vapor-phase ligand metathesis of InF₃ with BCl₃ giving InClF₂ and BCl₂F / ωB97X-D3(BJ) / first reactant's reacting In–F bond length: 1.92 Å / In-F Mayer BO (reacting bond, reactant 1): 0.91 / Hirshfeld atomic charge on indium in reactant 1: 0.99 e / length of the reacting B–Cl bond in the second reactant: 1.74 Å / second-reactant Mayer bond order for the B–Cl bond that undergoes reaction: 1.33 / q$_{Hirshfeld}$(B) in reactant 2: 0.16 e